Hf8Ti4Os3Ru (I4/mmm); DFT-r2SCAN; formation energy: -0.36 eV atom⁻¹
Hf2In (P21/m); MACE-MPA-0 (machine-learned potential); compression modulus: 111 GPa